First-principles data

PBE gives Be5Fe2Al4 [C2/m] (-1.2% biaxial strain in the (001) plane) a N(E) within ~0.4 eV of EF of 0.379 states/eV per atom, a strain energy of 3.273 meV per atom and a mean in-plane normal stress in the tension-positive convention of -3.865 GPa.